{"formula": "As2S2Se", "sg": "C2/m, no. 12", "xc": "HSE", "theoretical lowest direct bandgap [eV]": 1.62, "theoretical band gap with SOC [eV]": 1.40, "experiment": "As2S2Se (amorphous): optical gap = 2.1 eV"}
{"formula": "Ge6Sn17", "sg": "I-43m, no. 217", "xc": "HSE", "theoretical lowest direct bandgap [eV]": 1.32}
{"formula": "Cs2Se3V", "sg": "Cmcm, no. 63", "xc": "HSE", "theoretical lowest direct bandgap [eV]": 1.44, "theoretical band gap with SOC [eV]": 1.39}
{"formula": "AsK3LiNa2P17", "sg": "P1, no. 1", "xc": "HSE", "theoretical lowest direct bandgap [eV]": 2.41, "mass per unit volume [g/cm³]": 2.03, "decomposition energy (negative if stable) [meV atom⁻¹]": 20}
{"formula": "SrPb2Ge2O7", "sg": "R-3c", "xc": "HSE", "theoretical lowest direct bandgap [eV]": 4.49}
{"formula": "BNa3Se3", "sg": "C2/c, no. 15", "xc": "HSE", "theoretical lowest direct bandgap [eV]": 3.19, "mass per unit volume [g/cm³]": 3.14, "decomposition energy (negative if stable) [meV atom⁻¹]": -30}
{"formula": "C2HfN5NdSi4", "sg": "Cc, no. 9", "xc": "HSE", "remark": "4f levels left out", "theoretical lowest direct bandgap [eV]": 2.33}
{"formula": "PSSi", "sg": "Pnma, no. 62", "xc": "HSE", "theoretical lowest direct bandgap [eV]": 1.67}
{"formula": "As2Mg5Sb2Zn", "sg": "P3m1, no. 156", "xc": "HSE", "theoretical lowest direct bandgap [eV]": 1.14}
{"formula": "Fe2Ga3N5", "sg": "Imm2, no. 44", "xc": "HSE", "theoretical lowest direct bandgap [eV]": 3.13, "theoretical band gap with SOC [eV]": 2.42}
{"formula": "RbBaP", "sg": "Pbcn", "xc": "HSE", "theoretical lowest direct bandgap [eV]": 2.13, "theoretical band gap with SOC [eV]": 2.04}
{"formula": "Al2TiO5", "sg": "Pnnm", "xc": "HSE", "theoretical lowest direct bandgap [eV]": 4.08}
{"formula": "aluminum sulfide", "sg": "R-3c, no. 167", "xc": "HSE", "theoretical lowest direct bandgap [eV]": 3.72, "mass per unit volume [g/cm³]": 2.91, "decomposition energy (negative if stable) [meV atom⁻¹]": 37, "experiment": "density = 2.36 g/cm³ (γ); Al2S3 (α, P61): band gap = 4.1 eV (300 K)"}
{"formula": "AsBrMgZn", "sg": "P-3m1, no. 164", "xc": "HSE", "theoretical lowest direct bandgap [eV]": 2.00}
{"formula": "Cu3O2", "sg": "Cmmm", "xc": "r2SCAN+U", "theoretical lowest direct bandgap [eV]": 0.97}
{"formula": "lead bismuth oxyiodide", "sg": "Cmcm, no. 63", "xc": "HSE", "theoretical lowest direct bandgap [eV]": 3.39, "theoretical band gap with SOC [eV]": 2.51, "mass per unit volume [g/cm³]": 8.36, "decomposition energy (negative if stable) [meV atom⁻¹]": -36, "experiment": "PbBiO2I (I4/mmm): optical gap = 1.92 eV (powder, diffuse reflectance)"}